Simulation summary

Task: estimate the HSE result for InCuOTe [P4/nmm] (remark: doubtful: it includes the strain energy of another functional's geometry).
Answer: formation energy -0.6 eV/atom

Task: estimate the r²SCAN result for strontium niobium oxide (SrNb2O5) [Cmmm].
Answer: formation energy -3.0 eV/atom